DFT results

[PET-OMAD-S (machine-learned potential)] InAlSb₂ (R3m, No. 160), (0001) biaxial strain, ε = +2% (remark: without LO-TO splitting): highest Γ-point phonon frequency = 305 cm^-1
[optPBE-vdW] ReRuFeAl (F-43m, No. 216) (remark: without LO-TO splitting): highest Γ-point phonon frequency = 305 cm^-1
[PET-OMat-S+D3(BJ) (machine-learned potential)] C6H4S4 (P-1) (remark: without LO-TO splitting): highest Γ-point phonon frequency = 3166 cm^-1
[Stillinger-Weber (force field)] Cd₃Zn₃SSe₅ (P3m1, No. 156) (remark: without LO-TO splitting): highest Γ-point phonon frequency = 414 cm^-1
[SevenNet-l3i5 (machine-learned potential)] VSi3C4 (R3m) (remark: without LO-TO splitting): highest Γ-point phonon frequency = 838 cm^-1
[DFT (PBEsol)] WPdSi (Pnma) (remark: without LO-TO splitting): highest Γ-point phonon frequency = 423 cm^-1
[PET-OMat-S (machine-learned potential)] Zn₄Pd₆SnPb (C2/m, No. 12) (remark: without LO-TO splitting): highest Γ-point phonon frequency = 174 cm^-1
[DFT (PBEsol)] V₂CSb (P6₃/mmc, No. 194) (remark: without LO-TO splitting): highest Γ-point phonon frequency = 671 cm^-1